First-principles data

BiScAl2O6 in No. 146 by HSE → calculated minimum direct energy gap 4.202 eV
SnWO5 in No. 107 by DFT-LDA (remark: doubtful) → m_h* (harmonic average over directions) 1.483 mₑ